Calculated properties

Compound & Symmetry & Functional & r2SCAN electronic dielectric constant \\
\hline
CaBi$_2$O$_4$ & C2/m, no. 12 & r2SCAN & 4.68 \\
KVWO$_6$ & Pna2$_1$, no. 33 & r2SCAN & 4.53 \\